Simulation summary

At the GFN1-xTB (tight binding) level, ordered Si0.5Ge0.5 (space group Imm2) (-2.25% biaxial strain in the (100) plane, other dimensions held) shows an energy difference ΔE with respect to the unstrained lattice of 14.19 meV atom⁻¹ and an average of the two in-plane principal stresses (tension taken as positive) of -4.598 GPa.

According to MACE-MPA-0+D3(BJ) (machine-learned potential), Mg5Zn2O7 (space group C2/m) (+4.5% uniaxial strain along [010]) has an energy difference ΔE with respect to the unstrained lattice of 11.11 meV atom⁻¹ and a σ_uniaxial (tensile > 0) of 7.771 GPa.

According to SevenNet-0 (machine-learned potential), Fe2CoPd (space group P4/mmm) (+1.5% shear strain between [100] and [001]) (remark: doubtful: it relaxed to a cell whose proportions differ from the given one's by over 8%) has an energy difference ΔE with respect to the unstrained lattice of 0.760 meV atom⁻¹ and a shear stress σs of 1.304 GPa.

According to DFT (PBE), ordered Mg0.5Cd0.5S (space group P3m1) (+4.5% uniaxial strain along [11-20], other dimensions held) has an energy difference ΔE with respect to the unstrained lattice of 11.26 meV atom⁻¹ and a σ_uniaxial (tensile > 0) of 3.401 GPa.

According to PET-OMat-S (machine-learned potential), CrTiNbN3 (space group P-3m1) (+3.6% uniaxial strain along [0001]) has an energy difference ΔE with respect to the unstrained lattice of 7.179 meV atom⁻¹ and a σ_uniaxial (tensile > 0) of 6.691 GPa.

At the SevenNet-l3i5 (machine-learned potential) level, ordered Ta1.5Nb0.5O5 (space group Pm) (+1% biaxial strain in the (001) plane) shows an energy difference ΔE with respect to the unstrained lattice of 2.262 meV atom⁻¹ and an average of the two in-plane principal stresses (tension taken as positive) of 2.457 GPa.

According to PET-MAD-S 1.6 (machine-learned potential), TaTi4C5 (space group R-3m) (+1.5% uniaxial strain along [0001]) has an energy difference ΔE with respect to the unstrained lattice of 2.702 meV atom⁻¹ and a σ_uniaxial (tensile > 0) of 5.699 GPa.

At the DFT (PBEsol) level, Ba2ZrSnO6 (space group Fm-3m) (+2.4% shear strain between [001] and [110]) shows an energy difference ΔE with respect to the unstrained lattice of 2.272 meV atom⁻¹ and a shear stress σs of 2.135 GPa.

At the PET-OMAD-S (machine-learned potential) level, Hf3CN2 (space group P2_1/m) (+2% biaxial strain in the (001) plane, other dimensions held) shows an energy difference ΔE with respect to the unstrained lattice of 16.26 meV atom⁻¹ and an average of the two in-plane principal stresses (tension taken as positive) of 10.73 GPa.

At the DFT (PBEsol) level, germanium carbide (space group P3m1) (-4.5% biaxial strain in the (0001) plane) shows an energy difference ΔE with respect to the unstrained lattice of 81.85 meV atom⁻¹ and an average of the two in-plane principal stresses (tension taken as positive) of -26.68 GPa.

At the PET-OMat-S (machine-learned potential) level, ordered Ge1.5Si1.5N4 (space group P-6) (+0.8% biaxial strain in the (0001) plane) shows an energy difference ΔE with respect to the unstrained lattice of 1.989 meV atom⁻¹ and an average of the two in-plane principal stresses (tension taken as positive) of 3.466 GPa.

According to DFT (PBEsol), scandium aluminate (space group R32) (+1.5% uniaxial strain along [0001]) has an energy difference ΔE with respect to the unstrained lattice of 1.740 meV atom⁻¹ and a σ_uniaxial (tensile > 0) of 3.890 GPa.